Calculated properties

HISS run on VSn in P6/mmm, (10-10) surface, 12.5 Å film finished: electronic DOS in a window of about ±0.2 eV centered on the Fermi energy = 0.424 states/eV per atom